Computed values

Sc-Ni-Au compound Sc3NiAu2 in P-3m1, #164
functional: TASK
near-Fermi-level density of states (DOS, window half-width ≈ 0.4 eV): 0.615 states/eV per atom

WMo2Se4Te2 in Cm, #8
functional: PET-OMat-S+D3(BJ) (machine-learned potential)
atomic volume: 21 A^3/atom

SnH2F2 in P21, In substituting for Sn, 1 in 6
functional: PBEsol
total spin moment ms of the cell: 1 μB

Na2PdCl6 in R-3, sheet, 4 layers
functional: HSE06+D3
remark: doubtful: the cell may not be fully relaxed
IP: 8.7 eV